trigonal Y3PdAuAgIn3 (No. 143), neutral point defect N_i, 27 atoms per supercell, pure elements as reference; rev-vdW-DF2 (remark: doubtful: it includes the strain energy of another functional's geometry); formation energy: -0.3 eV
Y4PdGa12 (Im-3m), neutral Ga-on-Y antisite, 34-atom cell, from the pure elements; hybrid DFT (HSE06) (remark: doubtful: it includes the strain energy of another functional's geometry); formation energy: 3.6 eV
orthorhombic Mg2HgZn2Te5 (No. 44), neutral point defect Zn_Mg, 30 atoms per supercell, pure elements as reference; DFT-PBEsol; formation energy: 0.9 eV
orthorhombic Rb2ZnPo2 (No. 72), neutral point defect V_Po, 30 atoms per supercell, pure elements as reference; r²SCAN+rVV10; formation energy: 2.6 eV
Mg2Ir5CoB2 (P4/mbm), neutral H interstitial, 40-atom cell, from the pure elements; DFT-PBEsol; formation energy: 0.1 eV
hexagonal Ca2Cu2PAs (No. 187), neutral point defect V_P, 24 atoms per supercell, pure elements as reference; hybrid DFT (HSE06) (remark: doubtful: it includes the strain energy of another functional's geometry); formation energy: 4.1 eV
monoclinic ZrAuGe2 (No. 12), neutral point defect Au_i, 32 atoms per supercell, pure elements as reference; DFT-PBEsol; formation energy: 1.6 eV
VSiC2 (P3m1), neutral C vacancy (site 1 of 6), 48-atom cell, from the pure elements; DFT-PBEsol; formation energy: 0.9 eV
NiCuC4N4, neutral point defect V_C in a sheet, 20 atoms per supercell, pure elements as reference; DFT (r2SCAN) (remark: doubtful: it includes the strain energy of another functional's geometry); formation energy: 3.5 eV
rhombohedral In3AlP4 (No. 166), neutral point defect Al_i, 32 atoms per supercell, pure elements as reference; DFT (r2SCAN); formation energy: -0.1 eV
In2NAs (P1), neutral N vacancy (site 3 of 3), 24-atom cell, from the pure elements; hybrid DFT (HSE06) (remark: doubtful: it includes the strain energy of another functional's geometry); formation energy: 0.5 eV
trigonal Pt4Cu3Al3 (No. 156), neutral point defect V_Pt (next to 5 Al, 3 Cu and 3 Pt), 30 atoms per supercell, pure elements as reference; rev-vdW-DF2 (remark: doubtful: it includes the strain energy of another functional's geometry); formation energy: 2.1 eV
tetragonal YZnGa5 (No. 123), neutral point defect Y_i, 28 atoms per supercell, pure elements as reference; DFT-PBEsol; formation energy: -2.7 eV
tetragonal Cd2SSe (No. 122), neutral point defect Se_S, 40 atoms per supercell, pure elements as reference; r²SCAN+D4; formation energy: 0.2 eV
tetragonal MgVCo2 (No. 123), neutral point defect v_V, 32 atoms per supercell, pure elements as reference; DFT (r2SCAN) (remark: doubtful); formation energy: 3.9 eV
orthorhombic Mg5In (No. 65), neutral point defect In_Mg (site 3 of 3), 36-site supercell, μ_In at the In-rich limit; SCAN (remark: doubtful: it includes the strain energy of another functional's geometry); formation energy: -0.6 eV
cubic Ir7Rh (No. 225), neutral point defect V_Rh, 32-site supercell, μ_Rh at the Rh-rich limit; PET-MAD-S 1.6 (machine-learned potential); formation energy: 2.0 eV
AcBr2I (Cmcm), neutral Br interstitial, 24-atom cell, from the pure elements; r²SCAN+D3(BJ) (remark: doubtful); formation energy: 1.6 eV
tetragonal Ca2AgIn8 (No. 123), neutral point defect V_In (site 2 of 3), 33 atoms per supercell, pure elements as reference; hybrid DFT (HSE06) (remark: doubtful: it includes the strain energy of another functional's geometry); formation energy: 0.9 eV
tetragonal Ge4Si3 (No. 119), neutral point defect H_i, 28-site supercell, μ_Si at the Si-rich limit; DFT-PBEsol; formation energy: 1.4 eV
cubic BaPtGa (No. 198), neutral point defect Ba_i, 24 atoms per supercell, pure elements as reference; DFT-PBEsol; formation energy: 1.6 eV
trigonal InAl2As3 (No. 156), neutral point defect V_As (site 3 of 6), 36 atoms per supercell, pure elements as reference; PET-OMat-S (machine-learned potential); formation energy: 3.8 eV
hexagonal Zn4Al3 (No. 176), neutral point defect Al_Zn (next to 3 Al and 9 Zn), 28-site supercell, μ_Al at the Al-rich limit; PET-MAD-S 1.6 (machine-learned potential); formation energy: 0.3 eV
ZrTiTe4 (P2/m), neutral Te-on-Ti antisite, 24-atom cell, from the pure elements; r²SCAN+D3(BJ); formation energy: 3.3 eV
orthorhombic copper germanium telluride (Cu2GeTe3) (No. 43), neutral point defect V_Ge, 24 atoms per supercell, pure elements as reference; hybrid DFT (HSE06) (remark: doubtful: it includes the strain energy of another functional's geometry); formation energy: 2.1 eV
monoclinic lutetium tantalate (LuTaO4) (No. 14), neutral point defect Ta_i, 48 atoms per supercell, pure elements as reference; PET-OMat-S (machine-learned potential); formation energy: 4.4 eV
W2Mo3S9Se, neutral point defect V_S (site 8 of 9) in a sheet, 30 atoms per supercell, pure elements as reference; DFT-PBEsol; formation energy: 3.0 eV
tetragonal Ba3Ga2 (No. 127), neutral point defect Kr_i, 30-site supercell, μ_Ba at the Ba-rich limit; r²SCAN+SOC (remark: doubtful: it includes the strain energy of another functional's geometry); formation energy: 1.5 eV
La2ScGe2 (P4/mbm), neutral La interstitial, 30-atom cell, from the pure elements; hybrid DFT (HSE06) (remark: doubtful: it includes the strain energy of another functional's geometry); formation energy: 4.0 eV
trigonal W2V2S7Se (No. 156), neutral point defect v_V (next to 6 S), 36 atoms per supercell, pure elements as reference; rVV10; formation energy: 4.8 eV
trigonal sodium hexachloromolybdate(III) (Na3MoCl6) (No. 163), neutral point defect V_Na (site 1 of 2), 40 atoms per supercell, pure elements as reference; MACE-MPA-0 (machine-learned potential); formation energy: 2.8 eV
monoclinic Pd2SeS3 (No. 7), neutral point defect V_Se, 24 atoms per supercell, pure elements as reference; DFT (LDA) (remark: doubtful: it includes the strain energy of another functional's geometry); formation energy: 2.4 eV